Compound & Symmetry & Method & Formation energy [eV per atom] \\
\hline
CeBiNpN$_2$ & #107 & r²SCAN & -1.4 \\